## the gas-phase dissociation TaHCl → TaCl + H
ωB97M-V//ωB97X-D3(BJ) results
remark: not checked against measurements; includes a large, rough spin-orbit shift; a ground state's spin is unsure
BDE(0 K): 2.77 eV

## isolated Ti⁰–Zr⁰ atom pair, lowest-energy state found, zero impact parameter, as a function of c.m. collision energy
scalar-relativistic r2SCAN results
remark: not checked against measurements
classical turning point at 1000 eV: 0.573 Å
classical turning point at 3000 eV: 0.3938 Å

## a 4-atom Sn cluster on bare AlN(10-10), unreacted with the surface
rev-vdW-DF2 results
remark: the same calculation in r2SCAN+rVV10 missed its lab check
energy of the heaped or upright form less the flat-lying form: 0.99 eV

## GaN (space group P63mc) doped with 1.2×10²¹ cm⁻³ S (2.78% of the N sublattice), non-SOC calculation, ordered array of neutral impurities, host at its undoped r2SCAN lattice constants
TASK on r2SCAN geometries results
remark: not checked against measurements
doped-to-undoped band velocity ratio at the Fermi surface, corrected for supercell band folding: 0.99
unfolded spectral weight at the Fermi level: 95 %
S band character at E$_{F}$: 0.7 %
pre-doping band weight on the replaced atom at E$_{F}$: 1.8 %

## dissociation of adsorbed SiHCl$_{3}$ into adsorbed SiCl$_{3}$ and H on O-covered, Si-terminated tetragonal MoSi$_{2}$(112) (12.1 O nm⁻²), lateral cell area: 1.24 nm²
optB88-vdW//rev-vdW-DF2 results
remark: not checked against measurements; the surface itself rearranges; the layer rearranges into a lower form than its reference; the layer has a lower arrangement that the search missed; may include a further rebuilding of the surface
reaction energy relative to isolated adsorbed species, without coadsorbate interactions: -0.28 eV

## initially unpassivated, dimerized diamond (100) in the symmetric (2×1) structure, after adsorbing 19.8 fluorine atoms per nm², removal of one surface atom as CF4(g), A = 1.01 nm² per surface cell
r2SCAN+rVV10 results
remark: not checked against measurements; a rebuilt layer, which a real surface needn't reach; an upper bound; r2SCAN+rVV10's magnetism here may be an artefact; this coverage is unstable against its neighbours, or a lower structure was missed
removal energy at the easiest site found, with any ligands taken from the surface: -0.61 eV

## one Ru atom on free-standing graphene with a 21.8° tilt boundary of pentagons and heptagons, at the transition state for passing through
r2SCAN+rVV10 results
out-of-plane distance from the center plane of the sheet: 0.18 Å
QTAIM charge of Ru: 0.85 e
Hirshfeld spin moment of Ru: 0.54 Bohr magnetons
M$_{tot}$: 1 Bohr magnetons
shortest Ru-C distance: 1.84 Å
sheet distortion energy (E$_{dist}$): 10.13 eV

## a regular Si-Si bond with added F near the interface of SiO2 on Si(001) (model 3), 1.6 Å into the Si from interface 1
DFT (r2SCAN) results
remark: one site in one model; the passivant doesn't stay bonded at the defect; the defect moves or rebonds away from this site; not checked against measurements
binding energy of F relative to a free F atom (positive if bound), charge state +1 before and after binding: 5.71 eV
binding energy of F relative to a free F atom (positive if bound), charge state 0 before and after binding: 4.57 eV
energy gained on binding a free fluorine atom when the Fermi level lies at the valence band maximum of silicon: 4.57 eV
binding energy referenced to a single F atom in vacuum (Fermi level midway between the Si VBM and CBM, positive for exothermic binding): 4.57 eV
E$_{b}$ vs. free F atom (E$_{F}$ = E$_{C}$ of Si, positive if bound): 4.57 eV